DFT (PBEsol) gives InGaNBi in Pm a mass per unit volume of 7.966 g/cm3, an average nearest-neighbor distance of 2.240 Å, a cell parameter a of 5.732 Å, a lattice parameter b of 3.306 Å, a lattice parameter c of 9.119 Å and a conventional unit cell angle β of 100.6 degrees.

DFT (r2SCAN) gives W3Ir in Pm-3n a mass per unit volume of 19.78 g/cm3, an average nearest-neighbor distance of 2.573 Å, a cell parameter a of 4.998 Å and an avg. NN distance at the W site (14 neighbors) of 2.904 Å.

In the lab, SbSeBr (Pnma) shows a density of 5.57 g/cm³ (298 K, X-ray). rev-vdW-DF2 gives SbSeBr in P63mc a mass per unit volume of 5.157 g/cm3, an average nearest-neighbor distance of 2.876 Å, a cell parameter a of 4.041 Å, a lattice parameter c of 12.78 Å and an avg. NN distance at the Br site (3 neighbors) of 3.032 Å.

DFT (r2SCAN) gives ordered GaAs0.25Sb0.75 in Amm2 a mass per unit volume of 5.466 g/cm3, an average nearest-neighbor distance of 2.562 Å, a cell parameter a of 4.261 Å, a lattice parameter b of 8.521 Å, a lattice parameter c of 12.04 Å and an avg. NN distance at the Ga site (4 neighbors) of 2.609 Å.

DFT (r2SCAN) predicts that Ca2HgO2Cl2 in C2/m has a mass per unit volume of 4.386 g/cm3, an average nearest-neighbor distance of 2.319 Å, a cell parameter a of 12.67 Å, a lattice parameter b of 3.777 Å, a lattice parameter c of 6.739 Å and a conventional unit cell angle β of 115.7 degrees.

DFT (r2SCAN) predicts that LiLaSn2O6 in R3 has a mass per unit volume of 6.357 g/cm3, an average nearest-neighbor distance of 2.097 Å, a cell parameter a of 5.586 Å, a lattice parameter c of 13.90 Å and an avg. NN distance at the La site (6 neighbors) of 2.555 Å.

DFT (r2SCAN) predicts that Cs2AuAs in Cmcm has a mass per unit volume of 6.035 g/cm3, an average nearest-neighbor distance of 3.099 Å, a cell parameter a of 11.14 Å, a lattice parameter b of 7.818 Å, a lattice parameter c of 6.797 Å and an avg. NN distance at the Cs site (15 neighbors) of 4.021 Å.

DFT (r2SCAN) gives TaW2Ru in C2/m a mass per unit volume of 17.09 g/cm3, an average nearest-neighbor distance of 2.702 Å, a cell parameter a of 5.404 Å, a lattice parameter b of 8.938 Å, a lattice parameter c of 2.773 Å and a conventional unit cell angle β of 109.5 degrees.

In experiments on LaS2 (cubic), the density is 4.9 g/cm³ (theoretical density). DFT (r2SCAN) gives monoclinic LaS2 a mass per unit volume of 4.809 g/cm3, an average nearest-neighbor distance of 2.637 Å, a cell parameter a of 8.215 Å, a lattice parameter b of 4.150 Å, a lattice parameter c of 8.226 Å and a conventional unit cell angle β of 90.08 degrees.

DFT (PBEsol) gives Tl3NbSe4 in I-43m a mass per unit volume of 7.185 g/cm3, an average nearest-neighbor distance of 2.694 Å, a cell parameter a of 7.788 Å and an avg. NN distance at the Tl site (4 neighbors) of 3.183 Å.

hybrid DFT (HSE06) predicts that BaSr5Ni2O8 in C2 has a mass per unit volume of 5.323 g/cm3, an average nearest-neighbor distance of 2.191 Å, a cell parameter a of 11.33 Å, a lattice parameter b of 7.566 Å, a lattice parameter c of 6.746 Å and a conventional unit cell angle β of 117.7 degrees.

As measured, unstrained InSe (phase not stated) has a density of 5.55 g/cm³. DFT (r2SCAN) predicts that rock-salt InSe (+1% uniaxial strain along [001]) has a mass per unit volume of 6.377 g/cm3, an average nearest-neighbor distance of 2.919 Å, a d_min(In–first shell) of 2.919 Å, a longest In–neighbour distance in the first coordination sphere of 2.961 Å and an average lateral strain of -0.419 %.